Q: What does DFT-r2SCAN give for tau-boride Sc2Ni21B6?
A: The bare plasma frequency ω_pl is 2.87 eV, the Fermi-surface rms average of v_F is 2.61 ×10⁵ m/s, the product of resistivity and mean free path is 18.4 ×10⁻¹⁶ Ω m² and the degree of spin polarization of the current is 24 %.

Task: estimate the r2SCAN+rVV10 result for La6Bi3Sb2Se (space group C2/m).
Answer: bare plasma frequency ω_pl 2.57 eV, Fermi-surface rms average of v_F 6.14 ×10⁵ m/s, product of resistivity and mean free path 46.8 ×10⁻¹⁶ Ω m², plasma frequency along the direction where it is lowest 2.27 eV, maximum plasma frequency 2.79 eV and product of resistivity and electron mean free path along the most favourable axis 40.7 ×10⁻¹⁶ Ω m²

Q: What does DFT-r2SCAN give for Sr3Pd3Ga8 (space group C2/m)?
A: The bare plasma frequency ω_pl is 3.24 eV, the Fermi-surface rms average of v_F is 4.96 ×10⁵ m/s, the product of resistivity and mean free path is 25.4 ×10⁻¹⁶ Ω m², the plasma frequency along the direction where it is lowest is 2.23 eV, the maximum plasma frequency is 4.24 eV and the product of resistivity and electron mean free path along the most favourable axis is 14.9 ×10⁻¹⁶ Ω m².

Task: estimate the DFT-r2SCAN result for monoclinic Sr4Ir2Ga3 intermetallic (space group C2/m).
Answer: bare plasma frequency ω_pl 2.90 eV, Fermi-surface rms average of v_F 4.14 ×10⁵ m/s, product of resistivity and mean free path 26.2 ×10⁻¹⁶ Ω m², plasma frequency along the direction where it is lowest 2.13 eV, maximum plasma frequency 3.67 eV and product of resistivity and electron mean free path along the most favourable axis 16.9 ×10⁻¹⁶ Ω m²

Q: What does DFT-r2SCAN give for SrCu4Al2 (space group I4/mcm)?
A: The bare plasma frequency ω_pl is 5.02 eV, the Fermi-surface rms average of v_F is 6.29 ×10⁵ m/s, the product of resistivity and mean free path is 13.0 ×10⁻¹⁶ Ω m², the plasma frequency along the direction where it is lowest is 4.48 eV, the maximum plasma frequency is 5.96 eV and the product of resistivity and electron mean free path along the most favourable axis is 8.91 ×10⁻¹⁶ Ω m².

Task: estimate the DFT-r2SCAN result for tetragonal Zr3Mn2Rh intermetallic (space group P4/mmm).
Answer: bare plasma frequency ω_pl 3.67 eV, Fermi-surface rms average of v_F 3.24 ×10⁵ m/s, product of resistivity and mean free path 12.5 ×10⁻¹⁶ Ω m², plasma frequency along the direction where it is lowest 1.37 eV, maximum plasma frequency 4.39 eV and product of resistivity and electron mean free path along the most favourable axis 8.78 ×10⁻¹⁶ Ω m²

Task: estimate the DFT-r2SCAN result for orthorhombic Y3Au4Al4 intermetallic (space group Immm).
Answer: bare plasma frequency ω_pl 4.47 eV, Fermi-surface rms average of v_F 5.76 ×10⁵ m/s, product of resistivity and mean free path 14.9 ×10⁻¹⁶ Ω m², plasma frequency along the direction where it is lowest 3.35 eV, maximum plasma frequency 5.61 eV and product of resistivity and electron mean free path along the most favourable axis 9.76 ×10⁻¹⁶ Ω m²

Task: estimate the DFT-r2SCAN result for rhombohedral Ta6Mo intermetallic (space group R-3m).
Answer: bare plasma frequency ω_pl 6.42 eV, Fermi-surface rms average of v_F 5.08 ×10⁵ m/s, product of resistivity and mean free path 6.61 ×10⁻¹⁶ Ω m², plasma frequency along the direction where it is lowest 6.25 eV, maximum plasma frequency 6.51 eV and product of resistivity and electron mean free path along the most favourable axis 6.23 ×10⁻¹⁶ Ω m²

Task: estimate the DFT-r2SCAN result for MgPd4GaAl2 (space group R-3m).
Answer: bare plasma frequency ω_pl 6.92 eV, Fermi-surface rms average of v_F 9.31 ×10⁵ m/s, product of resistivity and mean free path 10.1 ×10⁻¹⁶ Ω m², plasma frequency along the direction where it is lowest 5.92 eV, maximum plasma frequency 7.37 eV and product of resistivity and electron mean free path along the most favourable axis 9.06 ×10⁻¹⁶ Ω m²

Q: What does DFT-r2SCAN give for monoclinic Ni13In9 intermetallic (space group C2/m)?
A: The bare plasma frequency ω_pl is 3.11 eV, the Fermi-surface rms average of v_F is 3.14 ×10⁵ m/s, the product of resistivity and mean free path is 17.3 ×10⁻¹⁶ Ω m², the plasma frequency along the direction where it is lowest is 2.51 eV, the maximum plasma frequency is 3.51 eV and the product of resistivity and electron mean free path along the most favourable axis is 13.9 ×10⁻¹⁶ Ω m².

Q: What does DFT-r2SCAN give for monoclinic Ca2RhCu intermetallic (space group P2_1/m)?
A: The bare plasma frequency ω_pl is 2.63 eV, the Fermi-surface rms average of v_F is 4.00 ×10⁵ m/s, the product of resistivity and mean free path is 31.5 ×10⁻¹⁶ Ω m², the plasma frequency along the direction where it is lowest is 2.25 eV, the maximum plasma frequency is 2.89 eV and the product of resistivity and electron mean free path along the most favourable axis is 23.7 ×10⁻¹⁶ Ω m².

Task: estimate the DFT-r2SCAN result for Zr4Cu3Au (space group Pmm2).
Answer: bare plasma frequency ω_pl 2.87 eV, Fermi-surface rms average of v_F 2.52 ×10⁵ m/s, product of resistivity and mean free path 16.3 ×10⁻¹⁶ Ω m², plasma frequency along the direction where it is lowest 2.52 eV, maximum plasma frequency 3.06 eV and product of resistivity and electron mean free path along the most favourable axis 13.3 ×10⁻¹⁶ Ω m²

Task: estimate the DFT-r2SCAN result for monoclinic NiPt intermetallic (space group Cm).
Answer: bare plasma frequency ω_pl 5.55 eV, Fermi-surface rms average of v_F 4.63 ×10⁵ m/s, product of resistivity and mean free path 9.13 ×10⁻¹⁶ Ω m², plasma frequency along the direction where it is lowest 4.45 eV, maximum plasma frequency 6.55 eV and product of resistivity and electron mean free path along the most favourable axis 6.44 ×10⁻¹⁶ Ω m²

Task: estimate the DFT-r2SCAN result for orthorhombic SrYMg6 intermetallic (space group Amm2).
Answer: bare plasma frequency ω_pl 3.96 eV, Fermi-surface rms average of v_F 4.86 ×10⁵ m/s, product of resistivity and mean free path 16.2 ×10⁻¹⁶ Ω m², plasma frequency along the direction where it is lowest 3.88 eV, maximum plasma frequency 4.03 eV and product of resistivity and electron mean free path along the most favourable axis 15.9 ×10⁻¹⁶ Ω m²

Q: What does DFT-r2SCAN give for orthorhombic SmMnSi2 (samarium manganese silicide) (space group Cmcm)?
A: The bare plasma frequency ω_pl is 1.90 eV, the Fermi-surface rms average of v_F is 2.98 ×10⁵ m/s, the product of resistivity and mean free path is 43.3 ×10⁻¹⁶ Ω m², the plasma frequency along the direction where it is lowest is 1.61 eV, the maximum plasma frequency is 2.25 eV and the product of resistivity and electron mean free path along the most favourable axis is 31.1 ×10⁻¹⁶ Ω m².

Task: estimate the DFT-r2SCAN result for orthorhombic LaCu6Al6 intermetallic (space group Immm).
Answer: bare plasma frequency ω_pl 5.18 eV, Fermi-surface rms average of v_F 7.97 ×10⁵ m/s, product of resistivity and mean free path 15.2 ×10⁻¹⁶ Ω m², plasma frequency along the direction where it is lowest 4.67 eV, maximum plasma frequency 6.00 eV and product of resistivity and electron mean free path along the most favourable axis 11.2 ×10⁻¹⁶ Ω m²

Q: What does r2SCAN+rVV10 give for monoclinic Ba2Sn2As2P (space group C2/m)?
A: The bare plasma frequency ω_pl is 2.05 eV, the Fermi-surface rms average of v_F is 5.35 ×10⁵ m/s, the product of resistivity and mean free path is 67.2 ×10⁻¹⁶ Ω m², the plasma frequency along the direction where it is lowest is 1.05 eV, the maximum plasma frequency is 2.89 eV and the product of resistivity and electron mean free path along the most favourable axis is 34.7 ×10⁻¹⁶ Ω m².

Q: What does DFT-r2SCAN give for tetragonal Zr2VNi intermetallic (space group P4/mmm)?
A: The bare plasma frequency ω_pl is 3.08 eV, the Fermi-surface rms average of v_F is 2.36 ×10⁵ m/s, the product of resistivity and mean free path is 14.4 ×10⁻¹⁶ Ω m², the plasma frequency along the direction where it is lowest is 2.76 eV, the maximum plasma frequency is 3.23 eV and the product of resistivity and electron mean free path along the most favourable axis is 13.2 ×10⁻¹⁶ Ω m².

Task: estimate the DFT-r2SCAN result for hexagonal Ti6GaSb2 (titanium gallium antimonide) (space group P-62m).
Answer: bare plasma frequency ω_pl 1.77 eV, Fermi-surface rms average of v_F 2.12 ×10⁵ m/s, product of resistivity and mean free path 35.8 ×10⁻¹⁶ Ω m², plasma frequency along the direction where it is lowest 1.32 eV, maximum plasma frequency 2.44 eV and product of resistivity and electron mean free path along the most favourable axis 19.6 ×10⁻¹⁶ Ω m²

Q: What does DFT-r2SCAN give for Mn2TiGa (space group P4/mmm)?
A: The bare plasma frequency ω_pl is 3.40 eV, the Fermi-surface rms average of v_F is 3.83 ×10⁵ m/s, the product of resistivity and mean free path is 17.4 ×10⁻¹⁶ Ω m², the plasma frequency along the direction where it is lowest is 2.70 eV, the maximum plasma frequency is 4.48 eV and the product of resistivity and electron mean free path along the most favourable axis is 10.9 ×10⁻¹⁶ Ω m².

Task: estimate the DFT-r2SCAN result for orthorhombic Ca5CuAg2 intermetallic (space group Pbam).
Answer: bare plasma frequency ω_pl 3.14 eV, Fermi-surface rms average of v_F 4.29 ×10⁵ m/s, product of resistivity and mean free path 22.6 ×10⁻¹⁶ Ω m², plasma frequency along the direction where it is lowest 2.88 eV, maximum plasma frequency 3.44 eV and product of resistivity and electron mean free path along the most favourable axis 18.8 ×10⁻¹⁶ Ω m²

Q: What does DFT-r2SCAN give for tetragonal Ti2TaRh3 intermetallic (space group P4/mmm)?
A: The bare plasma frequency ω_pl is 4.78 eV, the Fermi-surface rms average of v_F is 3.51 ×10⁵ m/s, the product of resistivity and mean free path is 8.55 ×10⁻¹⁶ Ω m², the plasma frequency along the direction where it is lowest is 4.67 eV, the maximum plasma frequency is 4.83 eV and the product of resistivity and electron mean free path along the most favourable axis is 8.31 ×10⁻¹⁶ Ω m².

Q: What does DFT-r2SCAN give for tetragonal Sr2Ir4InGe3 (strontium iridium indium germanide) (space group P-4m2)?
A: The bare plasma frequency ω_pl is 3.63 eV, the Fermi-surface rms average of v_F is 4.92 ×10⁵ m/s, the product of resistivity and mean free path is 19.1 ×10⁻¹⁶ Ω m², the plasma frequency along the direction where it is lowest is 2.72 eV, the maximum plasma frequency is 4.01 eV and the product of resistivity and electron mean free path along the most favourable axis is 15.5 ×10⁻¹⁶ Ω m².

Task: estimate the DFT-r2SCAN result for cubic LaCuAgIn intermetallic (space group F-43m).
Answer: bare plasma frequency ω_pl 4.23 eV, Fermi-surface rms average of v_F 6.47 ×10⁵ m/s and product of resistivity and mean free path 18.5 ×10⁻¹⁶ Ω m²